DFT results

crystal & space group & case & functional & remark & result \\
\hline
magnesium scandium tin nitride MgSc₂SnN₄ & #25 & substitutional Cd impurity at the Sc site (site 1 of 2), 1 in 8 & r2SCAN+rVV10 & doubtful: the moment doesn't fit the electron count, so bands are partly filled on this k-mesh & total magnetic moment per cell 0.702 μB; maximum site-projected spin moment 0.162 μB \\
indium gallium nitride In₃Ga₂N₅ & #8 & neutral vacant In site (site 1 of 3), 30-atom cell & GAM & - & total magnetic moment per cell 2.999 μB; maximum site-projected spin moment 0.572 μB \\
Co2PtNiAl4 & R-3m & neutral Al-on-Pt antisite, 32-atom cell & GGA-PBEsol & doubtful & total magnetic moment per cell 1.434 μB \\
powellite (calcium molybdate) & - & substitutional Ga impurity at the Mo site, 1 in 4 & r²SCAN & - & total magnetic moment per cell 3 μB; maximum site-projected spin moment 0.582 μB \\
cesium hexafluoroplatinate(IV) (Cs₂PtF₆) & #164 & substitutional Sr impurity at the Cs site, 25% Sr & r²SCAN & - & total magnetic moment per cell 1 μB; maximum site-projected spin moment 0.697 μB \\
fct iron platinum & - & substitutional Cd impurity at the Pt site, 1 in 16 & r²SCAN & doubtful & total magnetic moment per cell 56.49 μB \\
hexagonal gadolinium oxide & #164 & substitutional Bi impurity at the Gd site, 1 in 12 & r²SCAN & - & total magnetic moment per cell 77 μB; maximum site-projected spin moment 6.751 μB \\
intermetallic Pt₂Pd & #139 & substitutional Co impurity at the Pt site, 1 in 18 & SCAN+rVV10 & doubtful & total magnetic moment per cell 5.477 μB \\
Na₂K₂SSe & #99 & substitutional As impurity at the S site, 1 in 4 & r²SCAN & - & total magnetic moment per cell 1 μB \\
CaOBr & #12 & neutral vacant Ca site, 24-atom cell & DFT-LDA & doubtful: the moment doesn't fit the electron count, so bands are partly filled on this k-mesh & total magnetic moment per cell 0.974 μB; maximum site-projected spin moment 0.203 μB \\
Fe₂Ba₃O₅Br₂ & #199 & substitutional N impurity at the O site (4-fold site), 1 in 10 & r²SCAN & not the ground state & total magnetic moment per cell 19 μB; maximum site-projected spin moment 3.781 μB \\
SbTe & P-3m1 & Re substituting for Sb (site 2 of 3), 1 in 18 & rev-vdW-DF2 & doubtful & total magnetic moment per cell 0.341 μB; maximum site-projected spin moment 0.157 μB \\
sodium silver iodide Na₄AgI₅ & #166 & neutral vacant I site (site 1 of 3), 30-atom cell & TM & doubtful: the moment doesn't fit the electron count, so bands are partly filled on this k-mesh & total magnetic moment per cell 0.875 μB; maximum site-projected spin moment 0.022 μB \\
Ba3Sb2O & Pbam & Si substituting for Sb (site 1 of 2), 1 in 16 & r²SCAN & - & total magnetic moment per cell 1 μB; maximum site-projected spin moment 0.261 μB \\
huanzalaite (magnesium tungstate) & - & substitutional P impurity at the O site (next to 1 W), 1 in 16 & GGA-PBEsol & - & total magnetic moment per cell 1 μB; maximum site-projected spin moment 0.310 μB \\
CoF2 & Pa-3 & neutral F vacancy, 24-atom cell & HISS & not the ground state & total magnetic moment per cell 23 μB; maximum site-projected spin moment 2.759 μB \\